Computed values

With PBE0-D3(BJ)//ωB97X-D3(BJ), we obtain for gaseous Y(allyl)3 (name: tris(allyl)yttrium) (remark: not checked against measurements) a VIE of 7.11 eV, an ionization energy (adiabatic) of 6.96 eV, an AEA of 0.42 eV and an anion vertical electron detachment energy (VEDE) of 0.54 eV. Calculations on gaseous Fe(OAc)3 (name: tris(acetato)iron) with r2SCAN-D4//ωB97X-D3(BJ) (remark: not checked against measurements) yield a VIE of 8.88 eV, an ionization energy (adiabatic) of 8.26 eV, an E(neutral) − E(anion) with both at the neutral equilibrium geometry of 1.44 eV, an AEA of 1.94 eV and an anion vertical electron detachment energy (VEDE) of 2.63 eV. With CCSD(T)//ωB97X-D3(BJ), we obtain for gaseous GeMe2(tBu) (name: (tert-butyl)dimethylgermanium) (remark: not checked against measurements) a VIE of 7.10 eV, an ionization energy (adiabatic) of 6.19 eV, an E(neutral) − E(anion) with both at the neutral equilibrium geometry of 0.70 eV, an AEA of 1.37 eV and an anion vertical electron detachment energy (VEDE) of 1.87 eV. Calculations on gaseous AlCl2(hmds) (name: (bis(trimethylsilyl)amido)dichloroaluminium) with PBE0-D3(BJ)//ωB97X-D3(BJ) yield a VIE of 8.75 eV. With CCSD(T)//ωB97X-D3(BJ), we obtain for gaseous SiCpMe3 (name: (cyclopentadienyl)trimethylsilane) (remark: not checked against measurements) a VIE of 8.34 eV and an ionization energy (adiabatic) of 7.93 eV. Calculations on gaseous AsMe2(NEt2) (name: (diethylamino)dimethylarsine) with PBE0-D3(BJ)//ωB97X-D3(BJ) (remark: not checked against measurements) yield a VIE of 7.65 eV and an ionization energy (adiabatic) of 6.95 eV. Calculations on gaseous Co(MeCp)(chd) (name: (1,3-cyclohexadiene)(methylcyclopentadienyl)cobalt) with r2SCAN-D4//ωB97X-D3(BJ) (remark: not checked against measurements; the double hybrid and the other functionals disagree) yield a VIE of 6.58 eV, an ionization energy (adiabatic) of 6.22 eV, an AEA of -0.13 eV and an anion vertical electron detachment energy (VEDE) of 0.24 eV. Calculations on gaseous PCl2(hmds) (name: (bis(trimethylsilyl)amino)dichlorophosphine) with PBE0-D3(BJ)//ωB97X-D3(BJ) (remark: not checked against measurements) yield a VIE of 8.82 eV, an ionization energy (adiabatic) of 7.95 eV, an AEA of 1.17 eV and an anion vertical electron detachment energy (VEDE) of 3.38 eV. With CCSD(T)//ωB97X-D3(BJ), we obtain for gaseous SiMe3(StBu) (name: (tert-butanethiolato)trimethylsilane) (remark: not checked against measurements) a VIE of 8.52 eV and an ionization energy (adiabatic) of 8.22 eV. With CCSD(T)//ωB97X-D3(BJ), we obtain for gaseous WF5(OH) (name: pentafluoro(hydroxo)tungsten) (remark: not checked against measurements) a VIE of 13.88 eV, an ionization energy (adiabatic) of 11.99 eV, an E(neutral) − E(anion) with both at the neutral equilibrium geometry of 2.11 eV, an AEA of 2.81 eV and an anion vertical electron detachment energy (VEDE) of 3.43 eV. Calculations on gaseous CrO2(OH)(OiPr) (name: hydroxo(isopropoxo)dioxochromium) with B2GP-PLYP-D3(BJ)//ωB97X-D3(BJ) (remark: not checked against measurements; the double hybrid and the other functionals disagree; spin-contaminated) yield a VIE of 13.86 eV, an AEA of 1.26 eV and an anion vertical electron detachment energy (VEDE) of 1.82 eV. Calculations on gaseous AsCl2(OiPr) (name: dichloro(isopropoxy)arsine) with PBE0-D3(BJ)//ωB97X-D3(BJ) (remark: not checked against measurements) yield a VIE of 10.29 eV, an AEA of 1.36 eV and an anion vertical electron detachment energy (VEDE) of 3.40 eV. Calculations on gaseous AuMe3(PMe3) (name: trimethyl(trimethylphosphine)gold) with CCSD(T)//ωB97X-D3(BJ) (remark: not checked against measurements) yield a VIE of 8.00 eV and an ionization energy (adiabatic) of 7.53 eV. Calculations on gaseous MgH(NEt2) (name: (diethylamido)hydridomagnesium) with r2SCAN-D4//ωB97X-D3(BJ) (remark: not checked against measurements) yield a VIE of 7.20 eV and an ionization energy (adiabatic) of 6.94 eV. With PBE0-D3(BJ)//ωB97X-D3(BJ), we obtain for gaseous CoCp(CO)(NCMe) (name: (acetonitrile)(carbonyl)(cyclopentadienyl)cobalt) (remark: not checked against measurements; the double hybrid and the other functionals disagree; a ground state's spin is unsure) a VIE of 5.78 eV and an ionization energy (adiabatic) of 5.63 eV. Calculations on gaseous Al(OH)(Me-amd)2 (name: bis(N,N'-dimethylacetamidinato)(hydroxo)aluminium) with B2GP-PLYP-D3(BJ)//ωB97X-D3(BJ) (remark: not checked against measurements) yield a VIE of 7.54 eV and an ionization energy (adiabatic) of 7.10 eV. Calculations on gaseous CoMe(CO)3 (name: tricarbonyl(methyl)cobalt) with ωB97M-V//ωB97X-D3(BJ) (remark: not checked against measurements; unsure, as CCSD(T) disagrees; the double hybrid and the other functionals disagree; a ground state's spin is unsure) yield a VIE of 7.48 eV and an ionization energy (adiabatic) of 7.05 eV. Calculations on gaseous LaCp2H (name: bis(cyclopentadienyl)hydridolanthanum) with ωB97M-V//ωB97X-D3(BJ) (remark: not checked against measurements) yield a VIE of 8.02 eV, an adiabatic ionisation potential (AIP) for forming the rearranged cation of 6.58 eV, an E(neutral) − E(anion) with both at the neutral equilibrium geometry of 0.27 eV, an AEA of 0.39 eV and an anion vertical electron detachment energy (VEDE) of 0.39 eV. With r2SCAN-D4//ωB97X-D3(BJ), we obtain for gaseous MgCp(NEt2) (name: (cyclopentadienyl)(diethylamido)magnesium) (remark: not checked against measurements) a VIE of 6.76 eV and an ionization energy (adiabatic) of 6.55 eV. With r2SCAN-D4//ωB97X-D3(BJ), we obtain for gaseous ScCl3(py) (name: trichloro(pyridine)scandium) (remark: not checked against measurements) a VIE of 9.74 eV, an ionization energy (adiabatic) of 9.51 eV, an E(neutral) − E(anion) with both at the neutral equilibrium geometry of 1.20 eV, an AEA of 1.64 eV and an anion vertical electron detachment energy (VEDE) of 1.94 eV. Calculations on gaseous WCl5(NiPr2) (name: pentachloro(diisopropylamido)tungsten) with B2GP-PLYP-D3(BJ)//ωB97X-D3(BJ) (remark: not checked against measurements) yield a VIE of 9.45 eV, an E(neutral) − E(anion) with both at the neutral equilibrium geometry of 3.16 eV, an AEA of 3.36 eV and an anion vertical electron detachment energy (VEDE) of 3.43 eV. With CCSD(T)//ωB97X-D3(BJ), we obtain for gaseous W(CO)3(NH3) (name: amminetricarbonyltungsten) (remark: not checked against measurements) a VIE of 7.40 eV, an ionization energy (adiabatic) of 7.27 eV, an E(neutral) − E(anion) with both at the neutral equilibrium geometry of 0.85 eV, an AEA of 1.04 eV and an anion vertical electron detachment energy (VEDE) of 1.17 eV. With r2SCAN-D4//ωB97X-D3(BJ), we obtain for gaseous Sn(NCO)4 (name: tetrakis(isocyanato)tin) (remark: not checked against measurements; this method's vertical and adiabatic electronic energies are in an impossible order, so at least one is poor) a VIE of 10.39 eV and an ionization energy (adiabatic) of 10.50 eV. With B2GP-PLYP-D3(BJ)//ωB97X-D3(BJ), we obtain for gaseous Mn(OH)(acac) (name: (acetylacetonato)(hydroxo)manganese) (remark: not checked against measurements; spin-contaminated; an electronic state is unsure) a VIE of 8.82 eV. With B2GP-PLYP-D3(BJ)//ωB97X-D3(BJ), we obtain for gaseous AlCl2(iPr-amd) (name: dichloro(N,N'-diisopropylacetamidinato)aluminium) (remark: not checked against measurements) a VIE of 8.44 eV and an ionization energy (adiabatic) of 8.12 eV. Calculations on gaseous CoF2Cl (name: chlorodifluorocobalt) with r2SCAN-D4//ωB97X-D3(BJ) (remark: not checked against measurements; this method's vertical and adiabatic electronic energies are in an impossible order, so at least one is poor) yield a VIE of 11.64 eV. With B2GP-PLYP-D3(BJ)//ωB97X-D3(BJ), we obtain for gaseous VCl3(NHtBu) (name: (tert-butylamido)trichlorovanadium) (remark: not checked against measurements; the double hybrid and the other functionals disagree; spin-contaminated) a VIE of 6.81 eV. With B2GP-PLYP-D3(BJ)//ωB97X-D3(BJ), we obtain for gaseous As(NHMe)3 (name: tris(methylamino)arsine) (remark: not checked against measurements) a VIE of 8.18 eV and an ionization energy (adiabatic) of 7.52 eV. Calculations on gaseous Ga(NHMe)3 (name: tris(methylamido)gallium) with CCSD(T)//ωB97X-D3(BJ) yield a VIE of 8.26 eV. With r2SCAN-D4//ωB97X-D3(BJ), we obtain for gaseous Pd(OH)(Me-amd) (name: (N,N'-dimethylacetamidinato)(hydroxo)palladium) (remark: not checked against measurements) a VIE of 7.60 eV, an ionization energy (adiabatic) of 7.27 eV, an E(neutral) − E(anion) with both at the neutral equilibrium geometry of 0.57 eV, an AEA of 1.18 eV and an anion vertical electron detachment energy (VEDE) of 2.06 eV. With r2SCAN-D4//ωB97X-D3(BJ), we obtain for gaseous Mn(CF3)(CO)4 (name: tetracarbonyl(trifluoromethyl)manganese) (remark: not checked against measurements) a VIE of 9.15 eV, an E(neutral) − E(anion) with both at the neutral equilibrium geometry of 1.88 eV, an AEA of 2.79 eV and an anion vertical electron detachment energy (VEDE) of 3.24 eV. Calculations on gaseous ZrPh(OMe)3 (name: trimethoxo(phenyl)zirconium) with r2SCAN-D4//ωB97X-D3(BJ) (remark: not checked against measurements) yield a VIE of 8.19 eV and an adiabatic ionisation potential (AIP) for forming the rearranged cation of 7.41 eV.